{"compound": "single Fe atom on freestanding monolayer 1H-WSe2 with a V_W defect", "system": "adsorbed from above", "method": "r²SCAN+rVV10", "remark": "this method missed its lab check", "signed height from the midplane of the layer, positive above [angstrom]": 0.00}
{"compound": "Ag single atom + V_S(top) in free-standing 1T-ZrS2 monolayer", "system": "as adsorbed, bottom-side approach", "method": "r²SCAN+rVV10", "remark": "this method missed its lab check", "signed height from the midplane of the layer, positive above [angstrom]": -2.75}
{"compound": "one Cu atom on free-standing monolayer 1H-WS2 with two neighbouring S vacancies in the upper face", "system": "where it lands from above", "method": "r²SCAN+rVV10", "remark": "this method missed its lab check", "signed height from the midplane of the layer, positive above [angstrom]": 1.81}
{"compound": "one Co atom on a free-standing 1H-WS2 sheet with a WS3 vacancy complex cut from the top side, three S neighbours of the missing W being absent", "system": "adsorbed from above", "method": "r²SCAN+rVV10", "remark": "this method missed its lab check", "signed height from the midplane of the layer, positive above [angstrom]": -0.26}
{"compound": "Mg single atom + V_S(top) in free-standing 1T-ZrS2 monolayer", "system": "at the first-order saddle point of the penetration path", "method": "r²SCAN+rVV10", "signed height from the midplane of the layer, positive above [angstrom]": 1.15, "Bader charge of Mg [e]": 1.49, "nearest-neighbour Mg–S distance [angstrom]": 2.46, "nearest-neighbour Mg–Zr distance [angstrom]": 2.93, "energy cost of deforming the sheet [eV]": 2.36}
{"compound": "individual K atom on a free-standing 1H-MoTe2 monolayer in which O occupies one Te site of the upper Te plane", "system": "as adsorbed, bottom-side approach", "method": "r²SCAN+rVV10", "remark": "this method missed its lab check", "signed height from the midplane of the layer, positive above [angstrom]": -4.49}
{"compound": "Al single atom + V_S(top) in free-standing 1H-WS2 monolayer", "system": "as adsorbed, bottom-side approach", "method": "r²SCAN+rVV10", "remark": "this method missed its lab check", "signed height from the midplane of the layer, positive above [angstrom]": -3.34}
{"compound": "one V atom on a substrate-free 1H-MoSe2 single layer with an isolated Se vacancy in the upper atomic plane of Se", "system": "at the first-order saddle point of the penetration path", "method": "r²SCAN+rVV10", "signed height from the midplane of the layer, positive above [angstrom]": 0.11, "Bader charge of V [e]": 1.03, "Hirshfeld magnetic moment of V [Bohr magnetons]": 0.44, "total spin moment of the cell [Bohr magnetons]": 1, "nearest-neighbour V–Mo distance [angstrom]": 2.41, "nearest-neighbour V–Se distance [angstrom]": 2.46}